First-principles data

In (I41/amd) was studied in PET-MAD-S 1.6 (machine-learned potential), where its lowest q = 0 optical phonon frequency ν_opt (minus sign if imaginary) equals -27.17 1/cm. 1T-NbTe2 (P-3m1) was studied in vdW-DF-C09, where its lowest q = 0 optical phonon frequency ν_opt (minus sign if imaginary) equals 113.5 1/cm. Within r2SCAN, ferroelectric CsH₂PO₄ ((001) in-plane biaxial strain of -2.4%, no out-of-plane cell relaxation) is found to have a lowest q = 0 optical phonon frequency ν_opt (minus sign if imaginary) of 47.91 1/cm, a mean clamped-ion dielectric constant of 2.375 and a direction-averaged n(0) of 1.541. When unstrained CsH2PO4 (P21/m) is measured, the refractive index is 1.524 (at 589 nm, greatest principal value, optical microscopy). Cd2AlNbS6 (R3) was studied in MACE-MPA-0 (machine-learned potential), where its lowest q = 0 optical phonon frequency ν_opt (minus sign if imaginary) equals 46.90 1/cm. Within PBE+D3, Cd1 Hg1 I4 (No. 115) (biaxially strained by -2.25% in the (001) plane) is found to have a lowest q = 0 optical phonon frequency ν_opt (minus sign if imaginary) of 17.54 1/cm. Within PBEsol, ilmenite ZnSnO₃ ((0001) in-plane biaxial strain of +1.5%, no out-of-plane cell relaxation) is found to have a lowest q = 0 optical phonon frequency ν_opt (minus sign if imaginary) of 103.1 1/cm. Hf1 O2 (No. 137) (uniaxial strain ∥ [100]: +0.8%) was studied in PBEsol, where its lowest q = 0 optical phonon frequency ν_opt (minus sign if imaginary) equals 44.00 1/cm, its mean clamped-ion dielectric constant equals 5.181 and its direction-averaged n(0) equals 2.276. In the lab, unstrained Hf1 O2 (phase not stated) shows an electronic permittivity of 4 (refractive index squared) and a refractive index of 1.95 (infrared). Within PET-OMAD-S+D3(BJ) (machine-learned potential), In4PAs3 (Cmm2) (+3.6% biaxial strain in the (100) plane) is found to have a lowest q = 0 optical phonon frequency ν_opt (minus sign if imaginary) of 48.67 1/cm. Ga1 La2 O6 Ti1 (No. 123) was studied in PET-OMat-S (machine-learned potential), where its lowest q = 0 optical phonon frequency ν_opt (minus sign if imaginary) equals -25.92 1/cm. A 2D sheet of Cl2 Co1 (uniaxial Δa/a0 = +1.5%, with a the shortest lattice vector) was studied in PBE, where its lowest q = 0 optical phonon frequency ν_opt (minus sign if imaginary) equals 148.1 1/cm. hexagonal graphite (C) (biaxially strained by +0.5% in the (0001) plane) was studied in rev-vdW-DF2, where its lowest q = 0 optical phonon frequency ν_opt (minus sign if imaginary) equals 45.82 1/cm. O8 Si3 Sn1 (No. 5) was studied in rigid-ion Morse (force field), where its lowest q = 0 optical phonon frequency ν_opt (minus sign if imaginary) equals 87.41 1/cm.